CdTe, Li interstitial / DFT-HSE06 / distance from the Li atom to its nearest neighbour, Te (charge +1): 2.78 Å